Simulation summary

Q: What does r2SCAN, from the optical spectrum give for Na9Li16Lu6Ir5 in P4/mmm?
A: The plasma frequency ω_p of the free electrons is 4.21 eV.

Q: What does r2SCAN+U give for Na2MgNi3O8 in C2/m?
A: The density is 4.08 g/cm^3 and the energy relative to competing phases is 35 meV/atom.

Task: estimate the HSE06 result for cubic ScCuTl2Cl6 in Fm-3m.
Answer: calculated minimum direct band gap 3.50 eV

Q: What does isotropic Eliashberg theory in PBEsol give for CuAl2-type NiTa2?
A: The superconducting transition temperature from isotropic Eliashberg theory is 2.4 K.
Experiment gives it a superconducting temperature of 0.9 K (C16).

Task: estimate the r2SCAN result for hexagonal TaKTe2 in P63/mmc.
Answer: ΔE_f -0.65 eV/atom

Task: estimate the Boltzmann equation in PET-MAD, on a structure that the potential relaxed and DFT didn't result for monoclinic Y2SO6 in C2/c (temperature: 300).
Answer: average lattice thermal conductivity at 300 K from the Boltzmann transport equation with a machine-learned potential 4.16 W/m-K, MLIP-BTE lattice thermal conductivity κ_L in the best-conducting direction at 300 K 5.28 W/m-K, LTC in the most thermally resistive direction at 300 K from the phonon Boltzmann equation with MLIP force constants 2.76 W/m-K, κ_L,max/κ_L,min at 300 K (MLIP, BTE) 1.91, Tr(κ_L)/3 of the isotope-pure crystal at 300 K from the phonon Boltzmann equation with an ML interatomic potential 4.19 W/m-K and average phonon linewidth as a percentage of frequency at 300 K from a BTE calculation with a machine learning potential (MLP) 1.8 %

Q: What does r2SCAN+rVV10 give for ThAsBr in Pmmn?
A: The electron effective mass is 1.16 m₀.

Task: estimate the r2SCAN result for LiRhS2 in P-3m1.
Answer: cell volume per atom 15.7 Å³ per atom

Task: estimate the r2SCAN result for KNaRh2O4 in P2/m.
Answer: ΔE_f -1.28 eV/atom

Q: What does r2SCAN give for hexagonal InPdTh in P-62m?
A: The ΔE_f is -0.81 eV/atom.

Task: estimate the r2SCAN+rVV10 result for Li3Pt2Bi2 in I-42d.
Answer: calculated E_g 0.00 eV

Task: estimate the HSE06 result for orthorhombic CsSbO5H4 in I222.
Answer: calculated E_g (with SOC) 4.99 eV and energy relative to competing phases 34 meV/atom